At the PBEsol level, Mo2CuRh (P4/mmm) shows a cell volume per atom of 13.8 A^3/atom.